formula	symmetry	case	method	remark	result
In<sub>2</sub>Al<sub>5</sub>Sb<sub>7</sub>	I-4m2, No. 119	-	DFT (PBEsol)	doubtful	average electronic part of the relative permittivity 13.29; mean phonon thermal conductivity κ<sub>ph</sub> at a temperature of 300 K 11.87 W m⁻¹ K⁻¹; κ<sub>L</sub> perpendicular to c at 300 K 14.27 W m⁻¹ K⁻¹; average lattice thermal conductivity of the isotopically pure crystal at 300 K 11.96 W m⁻¹ K⁻¹; directionally averaged long-wavelength refractive index 3.645
GaAl3BAs5	R3m	-	PET-OMat-S (machine-learned potential)	-	lowest q = 0 optical phonon frequency ν<sub>opt</sub> (minus sign if imaginary) 48.63 cm-1
KGaSSe	R3m, No. 160	-	vdW-DF2	-	calculated direct band gap 0.564 eV
Ag2CdZrS4	I-42m	-1% biaxial strain in the (100) plane	HSE06 hybrid DFT	-	cell parameter along the c axis 11.62 angstrom; density 4.588 g/cm^3; average nearest-neighbor distance ⟨d<sub>NN</sub>⟩ 2.472 angstrom; shortest bond length from S to its first coordination sphere 2.419 angstrom; distance from S to its farthest first-shell neighbor 2.568 angstrom; out-of-plane strain normal to (100) 1.484 %